Simulation summary

At the DFT-r2SCAN level, smithsonite (zinc carbonate) shows a hole mass (harmonic mean over directions) of 1.678 m_e.